Calculated properties

Compound  System  Functional  Remark  200 K lattice thermal conductivity [W/mK]  400 K lattice thermal conductivity [W/mK]  600 K lattice thermal conductivity [W/mK]
4H-SiC  K at the C position, 4H polytype, hexagonal (h) C site, charge +1, 2 unpaired electrons, no free-carrier scattering, 1e20 defects/cm³, averaged over directions  PBEsol (partly with r²SCAN force constants) + T-matrix and Boltzmann transport  the same calculation in r2SCAN missed its lab check on dopants that give free carriers; the defect's scattering is probably a little low; leaves out scattering by the defect's spin or reorientation; from a small supercell, whose images affect the defect strongly; sensitive to a small gap between the defect's levels  208  112  81.3